Computed values

formula & system & theory & remark & result \\
\hline
amorphous In-Ga-O with In:Ga = 1:2 & O atom (bonded to 2 In and 1 Ga; 3.12 Å from the defect) at interstitial H (charge -1; as a hydroxyl; nearest metals Ga at 2.3 Å, Ga at 2.5 Å, Ga at 2.5 Å, Ga at 2.6 Å and In at 3.0 Å) & HSE06 on r2SCAN geometries & such values missed their lab check; a learned potential made the glass; metals trap two of the electrons, and in HSE06 such forms are almost never as stable as charge +1; includes a lasting rearrangement of the glass & C_Q (e²qQ/h) of ¹⁷O 4.19 MHz \\
amorphous In-Zn-O with In:Zn = 1:2 & O atom (bonded to 2 In and 2 Zn; 3.26 Å from the defect) at interstitial H (charge -1; as a hydroxyl; nearest metals Zn at 2.5 Å, Zn at 2.7 Å, In at 2.8 Å, Zn at 2.8 Å and In at 3.1 Å) & HSE06 on r2SCAN geometries & such values missed their lab check; a learned potential made the glass; it may ionize in a larger cell; metals trap two of the electrons, and in HSE06 such forms are almost never as stable as charge +1; includes a lasting rearrangement of the glass & C_Q (e²qQ/h) of ¹⁷O -2.07 MHz \\
amorphous oxide with a metal composition of In:Ga:Zn = 10:1:1 & O atom (bonded to 3 In and 1 Ga; to 2 In and 1 Ga without the defect; 3.03 Å from the defect) at an O vacancy (charge +2; the missing O was bonded to 2 In and 1 Ga; nearest metals Ga at 1.3 Å, In at 2.4 Å, In at 2.5 Å, Zn at 2.9 Å and In at 3.3 Å) & DFT-r2SCAN & such values missed their lab check; a learned potential made the glass; includes a lasting rearrangement of the glass & C_Q (e²qQ/h) of ¹⁷O 2.82 MHz; asymmetry parameter of the nuclear quadrupole interaction 0.23 \\
amorphous In-Ga-O with In:Ga = 1:5 & O atom (bonded to 3 Ga at 1.87 to 1.94 Å), sample 5, generated by quenching, no defect introduced & HSE06 on r2SCAN geometries & such values missed their lab check; a learned potential made the glass & C_Q (e²qQ/h) of ¹⁷O 6.92 MHz \\
amorphous Ga-Zn-O with Ga:Zn = 5:1 & O atom (bonded to 3 Ga and 1 Zn at 1.87 to 2.12 Å), sample 4, generated by quenching, no defect introduced & HSE06 on r2SCAN geometries & such values missed their lab check; a learned potential made the glass & C_Q (e²qQ/h) of ¹⁷O -2.45 MHz \\
amorphous InGaZnO4 of low density (4.75 g/cm³) & O atom (bonded to 1 In, 1 Ga and 1 Zn; 3.73 Å from the defect) at two interstitial H from a split H2 (charge 0; as one H on metal and a hydroxyl; the metals nearest to either H are Zn at 1.9 Å, In at 1.9 Å, Ga at 2.4 Å, In at 2.5 Å and Zn at 3.2 Å) & HSE06 on r2SCAN geometries & such values missed their lab check; a learned potential made the glass & C_Q (e²qQ/h) of ¹⁷O 4.72 MHz \\
amorphous In-Ga-O with In:Ga = 2:1 & O atom (bonded to 3 In and 1 Ga; 2.95 Å from the defect) at an O vacancy holding one H (charge +1; as H on metal; the missing O was bonded to 1 In and 2 Ga; nearest metals Ga at 1.9 Å, Ga at 2.5 Å, In at 2.6 Å, In at 2.9 Å and Ga at 3.6 Å) & LAK on r2SCAN geometries & such values missed their lab check; a learned potential made the glass & C_Q (e²qQ/h) of ¹⁷O 3.61 MHz \\
Ga$_{2}$O$_{3}$ with an amorphous structure & O atom (bonded to 3 Ga; 3.68 Å from the defect) at an O vacancy holding one H (charge -1; as H on metal; the missing O was bonded to 3 Ga; nearest metals Ga at 2.0 Å, Ga at 2.0 Å, Ga at 2.6 Å, Ga at 2.7 Å and Ga at 3.0 Å) & HSE06 on r2SCAN geometries & such values missed their lab check; a learned potential made the glass; metals trap two of the electrons & C_Q (e²qQ/h) of ¹⁷O 5.67 MHz \\
amorphous In-Ga oxide (In:Ga = 1:1) & O atom (bonded to 2 In and 1 Ga; 3.92 Å from the defect) at an O vacancy holding two H (charge +2; as one H on metal and a hydroxyl; the missing O was bonded to 3 Ga; nearest metals Ga at 1.9 Å, Ga at 2.0 Å, Ga at 2.4 Å, In at 3.3 Å and Ga at 3.3 Å) & DFT-r2SCAN & such values missed their lab check; a learned potential made the glass & C_Q (e²qQ/h) of ¹⁷O 5.28 MHz; asymmetry parameter of the nuclear quadrupole interaction 0.72 \\
amorphous In-Zn oxide (In:Zn = 1:3) & O atom (bonded to 2 In and 2 Zn; to 2 In and 1 Zn without the defect; 3.79 Å from the defect) at an O vacancy with one H 3.7 Å away (charge -1; as H on metal; the missing O was bonded to 4 Zn; the metals nearest to the vacant site are Zn at 1.3 Å, Zn at 1.7 Å, Zn at 1.7 Å, Zn at 2.8 Å and In at 3.3 Å) & LAK on r2SCAN geometries & such values missed their lab check; a learned potential made the glass; it may ionize in a larger cell; metals trap two of the electrons, and in HSE06 such forms are almost never as stable as charge +1; includes a lasting rearrangement of the glass & C_Q (e²qQ/h) of ¹⁷O 3.37 MHz \\
amorphous oxide with a metal composition of In:Ga:Zn = 3:2:1 & O atom (bonded to 2 In and 1 Ga; 2.87 Å from the defect) at an O vacancy holding two H (charge +2; as one H on metal and a hydroxyl; the missing O was bonded to 2 In, 1 Ga and 1 Zn; nearest metals Zn at 1.8 Å, Ga at 1.9 Å, In at 2.8 Å, In at 2.8 Å and In at 3.2 Å) & DFT-r2SCAN & such values missed their lab check; a learned potential made the glass & C_Q (e²qQ/h) of ¹⁷O 3.38 MHz; asymmetry parameter of the nuclear quadrupole interaction 0.62 \\
amorphous In-Ga-Zn oxide (In:Ga:Zn = 2:3:1) & O atom (bonded to 2 In and 1 Ga; 2.64 Å from the defect) at interstitial H (charge -1; as H on metal; nearest metals In at 2.0 Å, In at 2.0 Å, Ga at 2.6 Å, Zn at 3.2 Å and In at 3.3 Å) & LAK on r2SCAN geometries & such values missed their lab check; a learned potential made the glass; usually not the lowest form at this charge & C_Q (e²qQ/h) of ¹⁷O 4.23 MHz \\
amorphous Ga-Zn-O with Ga:Zn = 1:1 & O atom (neighbours Ga at 1.82 Å (which has 4 O), Zn at 1.91 Å (4 O), Zn at 1.98 Å (4 O); 3.44 Å from the defect) at an O vacancy holding two H (charge 0; as two H on metals; the missing O was bonded to 2 Ga and 1 Zn; nearest metals Ga at 1.8 Å, Ga at 1.9 Å, Zn at 2.4 Å, Zn at 2.6 Å and Ga at 3.4 Å) & DFT-r2SCAN & such values missed their lab check; a learned potential made the glass; includes a lasting rearrangement of the glass & C_Q (e²qQ/h) of ¹⁷O 3.86 MHz; asymmetry parameter of the nuclear quadrupole interaction 0.79 \\
In$_{2}$O$_{3}$ with an amorphous structure & O atom (bonded to 4 In; 2.46 Å from the defect) at an O vacancy holding two H (charge 0; as two H on metals; the missing O was bonded to 4 In; nearest metals In at 2.1 Å, In at 2.2 Å, In at 2.4 Å, In at 2.9 Å and In at 3.9 Å) & HSE06 on r2SCAN geometries & such values missed their lab check; a learned potential made the glass & C_Q (e²qQ/h) of ¹⁷O 1.91 MHz \\
amorphous Ga-Zn-O with Ga:Zn = 1:5 & O atom (bonded to 1 Ga and 3 Zn; 2.91 Å from the defect) (the lower in coupling of 2 such) at interstitial H (charge -1; as a hydroxyl; nearest metals Ga at 2.2 Å, Ga at 2.5 Å, Zn at 2.6 Å, Zn at 2.6 Å and Zn at 2.9 Å) & HSE06 on r2SCAN geometries & such values missed their lab check; a learned potential made the glass; it may ionize in a larger cell; metals trap two of the electrons, and in HSE06 such forms are almost never as stable as charge +1 & C_Q (e²qQ/h) of ¹⁷O -3.91 MHz \\
amorphous oxide with a metal composition of In:Ga:Zn = 5:1:6 & O atom (bonded to 2 In and 2 Zn; 2.74 Å from the defect) at an O vacancy holding one H (charge +1; as H on metal; the missing O was bonded to 3 In and 1 Zn; nearest metals Zn at 2.0 Å, In at 2.3 Å, In at 2.4 Å, In at 2.8 Å and In at 2.8 Å) & DFT-r2SCAN & such values missed their lab check; a learned potential made the glass & C_Q (e²qQ/h) of ¹⁷O 2.32 MHz; asymmetry parameter of the nuclear quadrupole interaction 0.42 \\
amorphous Ga-Zn-O with Ga:Zn = 1:2 & O atom (bonded to 1 Ga and 3 Zn; 3.04 Å from the defect) at an O vacancy holding two H (charge 0; as two H on metals; the missing O was bonded to 2 Ga and 1 Zn; nearest metals Zn at 1.7 Å, Ga at 2.3 Å, Ga at 2.3 Å, Zn at 3.4 Å and Ga at 3.4 Å) & HSE06 on r2SCAN geometries & such values missed their lab check; a learned potential made the glass & C_Q (e²qQ/h) of ¹⁷O -3.18 MHz \\
amorphous In-Ga-Zn oxide (In:Ga:Zn = 1:4:1) & O atom (bonded to 1 In, 1 Ga and 1 Zn at 1.80 to 2.09 Å), defect-free, quenched sample 7 & DFT-r2SCAN & such values missed their lab check; a learned potential made the glass & C_Q (e²qQ/h) of ¹⁷O -5.66 MHz; asymmetry parameter of the nuclear quadrupole interaction 0.69 \\
amorphous In-Ga-Zn oxide (In:Ga:Zn = 2:1:3) & O atom (bonded to 2 In and 2 Zn; 3.36 Å from the defect) at an O vacancy holding one H (charge +1; as H on metal; the missing O was bonded to 1 Ga and 2 Zn; nearest metals Ga at 1.8 Å, Zn at 1.9 Å, Zn at 2.1 Å, Zn at 2.9 Å and Ga at 3.3 Å) & DFT-r2SCAN & such values missed their lab check; a learned potential made the glass & C_Q (e²qQ/h) of ¹⁷O 1.95 MHz; asymmetry parameter of the nuclear quadrupole interaction 0.56 \\
amorphous In-Zn oxide (In:Zn = 2:1) & O atom (bonded to 2 In and 2 Zn; 3.18 Å from the defect) at interstitial H (charge -1; as H on metal; nearest metals In at 1.9 Å, In at 2.0 Å, Zn at 2.5 Å, Zn at 2.8 Å and In at 3.0 Å) & HSE06 on r2SCAN geometries & such values missed their lab check; a learned potential made the glass; usually not the lowest form at this charge; the sign means little, as η is near 1 & C_Q (e²qQ/h) of ¹⁷O -1.05 MHz \\
amorphous Ga-Zn-O with Ga:Zn = 2:1 & O atom (bonded to 1 Ga and 2 Zn; 2.94 Å from the defect) at an O vacancy with one H 2.8 Å away (charge -1; as H on metal; the missing O was bonded to 2 Ga and 1 Zn; the metals nearest to the vacant site are Ga at 1.5 Å, Ga at 1.5 Å, Zn at 2.6 Å, Ga at 3.5 Å and Zn at 3.5 Å) & LAK on r2SCAN geometries & such values missed their lab check; a learned potential made the glass; metals trap two of the electrons & C_Q (e²qQ/h) of ¹⁷O 4.41 MHz \\
amorphous In-Zn-O with In:Zn = 1:5 & O atom (bonded to 4 Zn at 1.91 to 2.03 Å), sample 3, generated by quenching, no defect introduced & DFT-r2SCAN & such values missed their lab check; a learned potential made the glass & C_Q (e²qQ/h) of ¹⁷O -2.62 MHz; asymmetry parameter of the nuclear quadrupole interaction 0.18 \\
amorphous In-Ga-Zn oxide (In:Ga:Zn = 4:1:1) & O atom (bonded to 3 In at 2.03 to 2.14 Å), defect-free, quenched sample 5 & DFT-r2SCAN & such values missed their lab check; a learned potential made the glass & C_Q (e²qQ/h) of ¹⁷O 5.09 MHz; asymmetry parameter of the nuclear quadrupole interaction 0.18 \\
amorphous In-Ga-Zn oxide (In:Ga:Zn = 2:1:2) & O atom (bonded to 3 In and 1 Zn at 2.02 to 2.18 Å), defect-free, quenched sample 7 & DFT-r2SCAN & such values missed their lab check; a learned potential made the glass & C_Q (e²qQ/h) of ¹⁷O 1.76 MHz; asymmetry parameter of the nuclear quadrupole interaction 0.10 \\
amorphous In-Ga-Zn oxide (In:Ga:Zn = 1:3:6) & O atom (bonded to 2 Ga and 2 Zn at 1.91 to 2.19 Å), defect-free, quenched sample 5 & HSE06 on r2SCAN geometries & such values missed their lab check; a learned potential made the glass & C_Q (e²qQ/h) of ¹⁷O 3.74 MHz \\
amorphous In-Ga-Zn oxide (In:Ga:Zn = 5:1:3) & O atom (bonded to 3 In and 1 Zn; 3.24 Å from the defect) at an O vacancy (charge +2; the missing O was bonded to 3 In and 1 Zn; nearest metals Zn at 2.1 Å, In at 2.5 Å, In at 2.6 Å, In at 2.8 Å and Zn at 3.1 Å) & HSE06 on r2SCAN geometries & such values missed their lab check; a learned potential made the glass; includes a lasting rearrangement of the glass & C_Q (e²qQ/h) of ¹⁷O -2.98 MHz \\
amorphous oxide with a metal composition of In:Ga:Zn = 1:2:1 & O atom (bonded to 2 In and 1 Ga; 3.60 Å from the defect) at an O vacancy holding one H (charge -1; as H on metal; the missing O was bonded to 2 In and 1 Ga; nearest metals Zn at 1.6 Å, Ga at 1.7 Å, In at 2.3 Å, In at 2.5 Å and In at 3.7 Å) & LAK on r2SCAN geometries & such values missed their lab check; a learned potential made the glass; metals trap two of the electrons, and in HSE06 such forms are almost never as stable as charge +1 & C_Q (e²qQ/h) of ¹⁷O 4.88 MHz \\
amorphous In-Zn-O with In:Zn = 5:1 & O atom (bonded to 2 In and 2 Zn; 3.68 Å from the defect) at interstitial H (charge +1; as a hydroxyl; nearest metals Zn at 2.5 Å, Zn at 2.5 Å, In at 2.7 Å, In at 2.7 Å and In at 2.8 Å) & HSE06 on r2SCAN geometries & such values missed their lab check; a learned potential made the glass & C_Q (e²qQ/h) of ¹⁷O 1.24 MHz \\
amorphous In-Ga-Zn oxide (In:Ga:Zn = 3:1:2) & O atom (bonded to 2 In and 1 Zn; to 3 In and 1 Zn without the defect; 3.29 Å from the defect) at an O vacancy (charge 0; the missing O was bonded to 4 In; nearest metals In at 2.0 Å, In at 2.1 Å, In at 2.2 Å, In at 2.6 Å and Ga at 3.5 Å) & HSE06 on r2SCAN geometries & such values missed their lab check; a learned potential made the glass; includes a lasting rearrangement of the glass; the sign means little, as η is near 1 & C_Q (e²qQ/h) of ¹⁷O -1.37 MHz \\